{"compound": "free-standing HfO₂ slab (parent phase: polar orthorhombic Pca21, orientation: (001), cation layers: 8)", "system": "polar c axis, 2 H₂O adsorbed on each surface per 26 Å² cell, surfaces labeled by the as-cut polarization", "method": "r²SCAN+rVV10", "remark": "not checked against measurements; the film left that phase as it relaxed, and what it became depends on the search; sensitive to the arrangement of H", "vacuum-level shift on going from the negatively to the positively polarised face [eV]": -0.45}
{"compound": "InGaZnO₄ (amorphous, quench rate = 270 K/ps)", "system": "O atom (of those within 4 Å) whose 1s level changes most at an O vacancy holding two H (charge 0)", "method": "LAK on r²SCAN geometries", "remark": "such values missed their lab check; a learned potential made the glass; some sites include a lasting rearrangement of the glass", "mean absolute nuclear quadrupole coupling constant C_Q of oxygen-17 across 8 sites [MHz]": 3.51, "8-site minimum of the magnitude of C_Q = eQV_zz/h for O-17 [MHz]": 0.74, "largest absolute ¹⁷O NQCC (C_Q) of 8 oxygen sites [MHz]": 6.33, "¹⁷O NQCC (C_Q) magnitude scatter (1σ, N = 8 sites) [MHz]": 2.05}